First-principles data

ωB97X-D3(BJ) gives the vapor-phase ligand metathesis of AlF$_3$ with SiCl$_4$ giving AlClF$_2$ and SiCl$_3$F an activation entropy at 298 K and 1 bar relative to the separated reactants on the singlet surface of -157.6 J/(mol K) and a vibrational zero-point component of Δ‡H on the singlet PES referenced to the separated reactants of 3.2 kJ mol⁻¹.
ωB97X-D3(BJ) predicts that the gas-phase ligand exchange Ti(N(CH3)2)4 + Al(CH3)3 → Ti(N(CH3)2)3(CH3) + Al(N(CH3)2)(CH3)2 has an activation entropy at 298 K and 1 bar relative to the separated reactants on the singlet surface of -212.3 J/(mol K) and a vibrational zero-point component of Δ‡H on the singlet PES referenced to the separated reactants of 10.2 kJ mol⁻¹.
ωB97X-D3(BJ) predicts that the gas-phase oxidative addition MoCp2 + NH3 → MoH(NH2)Cp2 has an activation entropy at 298 K and 1 bar relative to the separated reactants on the singlet surface of -175.4 J/(mol K) and a vibrational zero-point component of Δ‡H on the singlet PES referenced to the separated reactants of 3.4 kJ mol⁻¹.
ωB97X-D3(BJ) gives the gas-phase reaction SiCl(CH3)3 + SiH3NHSiH3 → Si(CH3)3(N(SiH3)2) + HCl (second reactant: a molecular model of an imide bridge; surface modeled: silicon nitride) an activation entropy at 298 K and 1 bar relative to the separated reactants on the singlet surface of -200.3 J/(mol K) and a vibrational zero-point component of Δ‡H on the singlet PES referenced to the separated reactants of 10.0 kJ mol⁻¹.
ωB97X-D3(BJ) gives the gas-phase ligand exchange Pt(CH3)2(cod) + BH3 → PtH(CH3)(cod) + BH2CH3 (cod: 1,5-cyclooctadiene) an activation entropy at 298 K and 1 bar relative to the separated reactants on the singlet surface of -153.5 J/(mol K) and a vibrational zero-point component of Δ‡H on the singlet PES referenced to the separated reactants of 12.5 kJ mol⁻¹.
ωB97X-D3(BJ) predicts that the gas-phase reaction Hf(CH3O)3Cp + B(OH)(OSiH3)2 → Hf(OB(OSiH3)2)(CH3O)3 + CpH (second reactant: a molecular model of boron's hydroxyl; surface modeled: silica) (remark: another of the model's groups binds in the highest saddle, which may lie too low) has an activation entropy at 298 K and 1 bar relative to the separated reactants on the singlet surface of -209.5 J/(mol K) and a vibrational zero-point component of Δ‡H on the singlet PES referenced to the separated reactants of -12.5 kJ mol⁻¹.
ωB97X-D3(BJ) gives the gas-phase formation of Ga(NH$_2$NH)(C$_2$H$_5$)$_2$ and C$_2$H$_6$ from Ga(C$_2$H$_5$)$_3$ and N$_2$H$_4$ by protonolysis an activation entropy at 298 K and 1 bar relative to the separated reactants on the singlet surface of -172.1 J/(mol K) and a vibrational zero-point component of Δ‡H on the singlet PES referenced to the separated reactants of -4.0 kJ mol⁻¹.
ωB97X-D3(BJ) (ωB97X-V for some structures) predicts that the gas-phase silylation MoCl5 + SiH2Cl2 → Mo(SiHCl2)Cl4 + HCl has a ΔS‡(298 K, 1 bar) relative to separated reactants on the doublet surface of -174.0 J/(mol K) and a zero-point energy of the doublet transition state relative to the separated reactants of -5.0 kJ mol⁻¹.
ωB97X-D3(BJ) gives the gas-phase oxidative addition Ru(dmbd)(CO)2 + CH3CH2I → Ru(C2H5)(dmbd)I(CO)2 (dmbd: 2,3-dimethylbutadiene) an activation entropy at 298 K and 1 bar relative to the separated reactants on the singlet surface of -198.7 J/(mol K) and a vibrational zero-point component of Δ‡H on the singlet PES referenced to the separated reactants of 2.3 kJ mol⁻¹.
ωB97X-D3(BJ) gives the vapor-phase ligand metathesis of SiH$_2$I$_2$ with AlH$_3$ giving SiH$_3$I and AlH$_2$I an activation entropy at 298 K and 1 bar relative to the separated reactants on the singlet surface of -148.5 J/(mol K) and a vibrational zero-point component of Δ‡H on the singlet PES referenced to the separated reactants of 10.8 kJ mol⁻¹.
ωB97X-D3(BJ) predicts that the gas-phase ligand exchange SiHCl3 + SiH3N(CH3)2 → SiHCl2N(CH3)2 + SiH3Cl has an activation entropy at 298 K and 1 bar relative to the separated reactants on the singlet surface of -198.4 J/(mol K) and a vibrational zero-point component of Δ‡H on the singlet PES referenced to the separated reactants of 10.1 kJ mol⁻¹.
ωB97X-D3(BJ) gives the gas-phase silylation Ni(tmeda)Cl2 + Si2H6 → Ni(tmeda)(SiH3)Cl + SiH3Cl (tmeda: tetramethylethylenediamine) a ΔS$_{act}$ at 298 K and 1 bar (triplet PES, separated reactants as reference) of -189.8 J/(mol K) and a zero-point energy contribution to the activation enthalpy relative to the separated reactants on the triplet pathway of 8.0 kJ mol⁻¹.